Calculated properties

Task: estimate the PBEsol result for Zr migration by the interstitial mechanism in zinc-blende InP in F-43m (path: the lowest for long-range travel, charge +4) (remark: the same calculation in r2SCAN missed its lab check).
Answer: lowest eigenvalue of the saddle-point elastic dipole tensor relative to the orientation-averaged ground state (positive for lattice expansion) -5.0 eV, middle eigenvalue of ΔP = P_saddle − ⟨P_ground state⟩, with ⟨ ⟩ the average over orientations (positive for lattice expansion) 3.7 eV and largest principal value of the saddle-point elastic dipole tensor relative to the orientationally averaged ground-state dipole tensor (positive for lattice expansion) 3.7 eV

Task: estimate the PBEsol result for wurtzite ZnO with Hf on 4.17% of the cation sites and compensating vacancies on 4.17% of the cation sites (stress-free, one quasi-random Zn44Hf2O48 cell, uniform polarization reversal through the layered hexagonal structure) (remark: not checked against measurements).
Answer: ferroelectric switching barrier 84.1 meV per formula unit, energy of the polarization-reversed state with respect to the starting state, for a fixed dopant arrangement 12.6 meV per formula unit and P_s along c (ΔP/2) 77.6 μC cm⁻²

Task: estimate the r²SCAN + transition-state theory with a kT/h prefactor result for a Ge dangling bond bonded to two Si atoms and one Ge atom near the interface between SiO2 and fully relaxed Si0.5Ge0.5(001) (0.5 Å into the Si0.5Ge0.5 from interface 2, total charge 0, reaction: Ge• + HCl → Ge-Cl + H) (remark: one path at one site in one model; a route with other bond changes is lower; the released atom ends up bonded, not free; not checked against measurements).
Answer: log10 of the ZPE-corrected forward rate constant in s⁻¹ at 125 °C 8.2, log10 of the ZPE-corrected forward rate constant in s⁻¹ at 400 °C 10.4, log10(k_reverse [s⁻¹]) at 125 °C, incl. ZPE -0.4 and log10(k_reverse [s⁻¹]) at 400 °C, incl. ZPE 5.3

Task: estimate the DD-r²SCAN result for a Pd_Ga center in ZB gallium arsenide (total magnetization (μB): 2 for q = +1, 3 for q = 0) (remark: the spin is unsure).
Answer: trap level E_t − E_v (+/0) 0.13 eV and trap depth E_c − E_t (+/0) 1.21 eV

Task: estimate the HSE06 on r²SCAN geometries result for an O atom (bonded to 1 Ga and 3 Zn; 2.39 Å from the defect) at an O vacancy holding two H (charge 0; as two H on metals; the missing O was bonded to 2 Ga and 1 Zn; nearest metals Ga at 1.7 Å, Ga at 1.9 Å, Zn at 2.0 Å, Zn at 3.0 Å and Ga at 3.1 Å) in gallium zinc oxide (amorphous, 2 Ga per 1 Zn) (remark: such values missed their lab check; a learned potential made the glass).
Answer: C_Q(¹⁷O) 2.36 MHz

Q: What does transition-state theory on ωB97M-V//r²SCAN+rVV10 give for the ligand transfer F* + WCl6 → Cl* + WFCl5, which hands Cl to a top Hf atom (originally bonded to 6 F) on (100) facet of HfF4 (simulation cell with a 1.52 nm² cross-section parallel to the surface) (remark: r2SCAN+rVV10 missed its lab check on barriers)?
A: The log10 of the rate in s⁻¹ at which a free site reacts over the barrier with the gas at 1 Torr, 150 °C is 2.2, the log10 of the rate in s⁻¹ at which a free site reacts over the barrier with the gas at 1 Torr, 250 °C is 1.8, the log10 of the rate in s⁻¹ at which a free site reacts over the barrier with the gas at 1 Torr, 350 °C is 1.5, the log10 of the rate constant (s⁻¹) from the adsorbed state at 150 °C is 3.7, the log10 of the rate constant (s⁻¹) from the adsorbed state at 250 °C is 5.4 and the log10 of the rate constant (s⁻¹) from the adsorbed state at 350 °C is 6.5.

Q: What does r²SCAN molecular dynamics give for the recoil ejection of MoCl from the surface of initially bare Mo(100), then modified (added Cl: 1.3 per nm²) (kick along the outward normal to the group MoCl as a whole with ligands that it shared with its neighbours, which has 9 Mo-Mo and 1 Cl-Mo bonds to the surface and whose Mo lies 2.11 Å below the highest atom, 0.79 nm² cell at 0 K, one trajectory after a recoil of 8.232 eV)?
A: The E_kin,⊥(MoCl) at t = 15.9 fs is 6.86 eV, the E_kin,⊥(MoCl) at t = 33.59 fs is 5.11 eV, the E_kin,⊥(MoCl) at t = 53.54 fs is 3.80 eV, the E_kin,⊥(MoCl) at t = 76.5 fs is 2.79 eV, the E_kin,⊥(MoCl) at t = 101.5 fs is 2.04 eV and the E_kin,⊥(MoCl) at t = 131 fs is 1.42 eV.

Q: What does TASK give for gallium on the silicon site near the interface of SiO2 on polar-face Al0.25Ga0.75N (2.0 Å into amorphous SiO2 from interface 2 (N face, (000-1), of Al0.25Ga0.75N), site bonded to 1 N + 3 O) (remark: one site in one model; shallow levels aren't counted)?
A: The preferred charge state in the p-type limit (Fermi level at the Al0.25Ga0.75N VBM) is 0.00 e and the lowest-energy charge state with the Fermi level at the Al0.25Ga0.75N CBM is -1 e.

Q: What does CCSD(T) with measured sublimation enthalpies give for the reaction Ru(tmm)(CO)3(g) + 11 H2O(g) → Ru(s) + 7 CO2(g) + 14 H2(g) (tmm: trimethylenemethane)?
A: The heat of reaction at 298 K (ΔH) is 3.52 eV.

Q: What does r²SCAN give for Ru diffusion along the Σ9 (221)[1-10] STGB in fcc Rh (remark: this method missed its lab check; not relaxed in its magnetic state)?
A: The ΔE_seg (reference: most stable solute site in bulk Rh, negative = segregation favored) is -0.05 eV.

Q: What does PBEsol on rescaled r²SCAN geometries give for cleavage fracture on (10-11) planes in magnesium in P6_3/mmc, No. 194 (cleaved between atomic layers spaced 2.02 Å apart) (remark: not checked against measurements)?
A: The ideal work of separation to form two surfaces relaxed with (1×1) periodicity is 1.432 J/m², the unrelaxed cleavage energy (total for both faces) is 1.438 J/m² and the ideal cleavage strength (rigid separation, estimated at the opening where the r2SCAN stress peaks) is 7.63 GPa.

Task: estimate the HSE06-D3//r²SCAN+rVV10 result for the Si2H6 + clean bixbyite Y2O3(111) system (coverage 0.52 per nm², reacted: split into SiH3 (on Y) and SiH3 (on O), 1 Si-Si bond opened) (remark: not checked against measurements; other products may be lower).
Answer: ΔE_ads, reactive, from the gas phase (exothermic < 0) -2.49 eV

Q: What does r²SCAN give for an added Ag atom in a-SiCN:H (H content 21 at.%) (mean of per-cell minimum-energy sites) (remark: not checked against measurements; the glass is a bond-switching model; the guest binds to a flaw of the glass in some cells; charge or spin leaves the guest in some cells)?
A: The trap level E_t − E_v (0/-) is 1.46 eV.

Task: estimate the HISS result for F on O's site in amorphous In-Ga-Zn oxide (In:Ga:Zn = 4:1:1) (at an O site originally bonded to In at 2.08 Å, In at 2.12 Å, In at 2.13 Å) (remark: a learned potential made the glass; not checked against measurements; one site in one model; includes a lasting rearrangement of the glass).
Answer: Fermi level, counted upwards from the conduction band minimum, at which the ion takes two electrons and parts into a neutral O vacancy and a distant ion (charge +1) 0.52 eV

Task: estimate the PBE0-D3(BJ)//ωB97X-D3(BJ) result for the gas-phase dissociative electron attachment e⁻ + TeCl(OtBu) → TeCl⁻ + OtBu (remark: not checked against measurements).
Answer: reaction threshold energy from thermochemistry at 0 K -0.05 eV

Task: estimate the B3LYP-D4/C-PCM result for TS2 for H3O⁺-promoted hydrolytic cleavage of the Si–O bond of Si(OH)3–OSiH3, a cluster model of SiO2, in water (4 further explicit waters, etchant at 1 mol/L, associative path; at this point: H transfer).
Answer: r(Si–O_leaving) 1.817 Å and imag. freq. (abs. value) 346 cm-1

Q: What does LDA give for tetragonal P42/nmc HfO2 with Y substituting 3.12% of the cation sites and H substituting 1.56% of the anion sites (σ = 0, single SQS configuration, Hf31YO63H) (remark: the same calculation in r2SCAN+rVV10 missed its lab check; functionals disagree widely)?
A: The direction-averaged clamped-strain static permittivity is 57.0, the lowest principal static dielectric constant at constant strain is 18.6, the intermediate principal value of the clamped static dielectric tensor is 74.5 and the highest principal static k value at fixed strain is 78.1.

Q: What does r²SCAN give for an O atom (bonded to 3 In and 1 Zn; 3.75 Å from the defect) at interstitial H (charge -1; as H on metal; nearest metals Zn at 1.9 Å, In at 1.9 Å, In at 2.1 Å, In at 3.1 Å and In at 3.2 Å) in In-Ga-Zn oxide (amorphous, 3:1:1 metal atomic ratio) (remark: such values missed their lab check; a learned potential made the glass; usually not the lowest form at this charge; includes a lasting rearrangement of the glass)?
A: The C_Q(¹⁷O) is 2.48 MHz and the quadrupole asymmetry parameter η is 0.81.

Q: What does harmonic transition-state theory on rev-vdW-DF2 give for the reaction Cu(iPr-amd)* → Cu(CH3CH(CH2)NC(CH3)NCH(CH3)CH3)* + H* on Al-terminated θ-CuAl2(001) precovered with 5.5 C2H5 per nm² (1.83 nm² cell, iPr-amd: N,N'-diisopropylacetamidinate) (remark: this method missed its lab check on clean surfaces' barriers; the surface itself rearranges; the layer rearranges into a higher form than its reference, and a lower one may exist; an adsorbed state may be short-lived; may be too fast, as any rise to the separated fragments isn't counted)?
A: The log10 k_f(200 °C) in s⁻¹ is -6.6, the log10 k_f(300 °C) in s⁻¹ is -3.2 and the log10 k_f(400 °C) in s⁻¹ is -0.9.

Task: estimate the PBEsol result for zinc blende ZnO doped with Sn on 2.08% of cation sites, charge-compensated by cation vacancies on 2.08% of cation sites (σ = 0, single SQS configuration, Zn46SnO48) (remark: not checked against measurements).
Answer: lattice parameter a 4.558 Å

Task: estimate the r²SCAN+rVV10 result for the band of the antisymmetric deformation of CH3 bonded to C (3 modes per cell) at the reacting site before the step O-H* + (O)2Hf(NEtMe)2* → (O)3Hf(NEtMe)* + HNEtMe (earlier: Hf(NEtMe)4 binds at O-H and loses NEtMe as HNEtMe, then the grafted group loses NEtMe as HNEtMe to another O-H) on OH-terminated amorphous SiO2 (4.1 OH nm⁻²) (cell covering 1.5 square nanometres) (remark: one small patch, and a learned potential made the glass).
Answer: relative contribution of the named vibration to the band 71 %

Task: estimate the HSE06 result for the Be_Al–Ca_Al pair in wurtzite aluminum nitride (minimum-energy configuration at every charge state) (remark: not checked against measurements).
Answer: P_min (q = -1, E_F at VBM), lowest principal value of the elastic dipole tensor P_ij (P > 0 for expansion) 2.0 eV, intermediate principal double-force moment of the defect (elastic dipole, positive = expansive), charge -1, Fermi level at the top of the valence band 13.1 eV and largest eigenvalue of the defect force-dipole tensor at charge -1, with the Fermi level at the valence band edge (positive when the defect expands the lattice) 15.5 eV

Task: estimate the CCSD(T)//ωB97X-D3(BJ) result for dissociative electron attachment to gas-phase WF4Cl2 yielding WF3Cl2⁻ + F (remark: not checked against measurements; some of this molecule's thresholds have a large triples correction).
Answer: reaction threshold energy from thermochemistry at 0 K 1.30 eV

Q: What does HSE06 on r²SCAN geometries give for Zn2SnO4 (P4122) with 25% Sb substitution for Sn (3.1×10²¹ cm⁻³) (periodically doped with neutral impurities, r2SCAN cell parameters from before doping, excluding SOC) (remark: not checked against measurements)?
A: The E_F − E_CBM is 1.881 eV.

Task: estimate the r²SCAN result for a Cd_Ga center in beta-gallium oxide (Ga site with 6 O ligands, mean bond length 2.00 Å, net spin moment 2 μB when the charge is +1 and 1 μB when it is 0) (remark: the host also self-traps holes; from an extrapolated curve; such barriers missed their lab check, and real ones can be far lower).
Answer: Marcus barrier for hole capture in charge state 0 0.10 eV

Q: What does r²SCAN give for Ru on Ti's site in tetragonal SrTiO3 in I4/mcm (net spin 3 μB at charge +1 and 2 μB at charge 0) (remark: depends on the cell's size; may include a distortion of the host itself; such values missed their lab check)?
A: The reorganisation energy λ for q = +1, starting at the q = 0 equilibrium geometry is 0.74 eV, the S_HR in charge state +1, from the geometry of charge state 0 is 16, the effective vibrational energy ħΩ of the charge +1 state along the +1/0 configuration coordinate is 35 meV, the reorganisation energy λ for q = 0, starting at the q = +1 equilibrium geometry is 0.71 eV, the S_HR in charge state 0, from the geometry of charge state +1 is 15 and the effective vibrational energy ħΩ of the charge 0 state along the +1/0 configuration coordinate is 36 meV.

Q: What does RPBE//r²SCAN+rVV10 give for the reaction Si-H* + V(NMe2)4 → Si-V(NMe2)3* + HNMe2 (ligand exchange on a hydrogen-ended surface) on Si(100) (2×1) surface with two H per dimer, one on each dimer atom (cell cross-section 1.18 nm² parallel to the surface) (remark: not checked against measurements)?
A: The energy of adsorption before reaction, with negative values for bound states is 0.65 eV, the reaction energy with both reactants and products at infinite separation is 0.69 eV, the reaction energy to the adsorbed product state, referenced to the separated reactants, before desorption is 1.75 eV and the desorption energy of the volatile product is -1.06 eV.

Q: What does HSE06-D3(BJ)//r²SCAN+rVV10 give for the etch step (*Ge)GeH2Cl → *GeH + GeHCl(g) (GeHCl leaving) on Ge(111):H (1 H per top Ge) (computational cell spanning 1.25 nm² in the surface plane) (remark: r2SCAN+rVV10 missed its lab check on barriers; the products lie above the transition state; the saddle covers only part of the step)?
A: The forward barrier height ΔE‡ is 1.62 eV and the max(E_later − E_earlier) over all pairs of states on the reaction pathway, desorption included is 1.94 eV.

Q: What does r²SCAN give for an In atom (bonded to 5 O; 3.92 Å from the defect) at interstitial H (charge -1; as a hydroxyl; nearest metals In at 2.7 Å, In at 2.8 Å, In at 2.9 Å, In at 3.2 Å and In at 3.7 Å) in amorphous In2O3 (remark: not checked against measurements; a learned potential made the glass; metals trap two of the electrons, and in HSE06 such forms are almost never as stable as charge +1; without the cell's charged background, about 0.2 eV higher per unit of positive charge; with the core hole its sign may differ)?
A: The In 1s binding energy shift in the initial-state approximation, relative to the In mean in the pristine film is -0.15 eV and the initial-state indium 1s core-electron binding energy minus that of the same atom without the defect is 0.01 eV.

Q: What does LAK on r²SCAN geometries give for MgZnO2, Pmc2₁ phase, with 6.25% of Zn replaced by Nb (1.3 × 10^21 cm^-3) (ordered alloy, neutral dopants in a periodic supercell, undoped r2SCAN lattice parameters, without SOC) (remark: the same calculation in HSE06 missed its lab check)?
A: The calculated doping-induced change in the separation of the host-like conduction and valence band edges is 0.045 eV.

Q: What does rev-vdW-DF2 give for AlCl3/Al-terminated RuAl(100) with an F precoverage of 13.0 nm⁻² (1.07 nm² of surface per periodic cell) (remark: this method missed its lab check on clean surfaces; the surface itself rearranges; the layer rearranges into a higher form than its reference, and a lower one may exist; it binds differently on the clean surface)?
A: The coverage-induced change in adsorption energy from the clean surface (positive if weaker) is 1.06 eV.

Q: What does r²SCAN give for a Ga atom (bonded to 4 O; 3.12 Å from the defect) at interstitial H (charge -1; as a hydroxyl; nearest metals Zn at 2.6 Å, Zn at 2.7 Å, Ga at 2.7 Å, In at 2.8 Å and Ga at 2.9 Å) in In-Ga-Zn oxide (amorphous, 1:3:2 metal atomic ratio) (remark: such values missed their lab check; a learned potential made the glass; metals trap two of the electrons, and in HSE06 such forms are almost never as stable as charge +1)?
A: The NQCC C_Q for Ga-71 is -17.7 MHz and the quadrupole asymmetry parameter η is 0.88.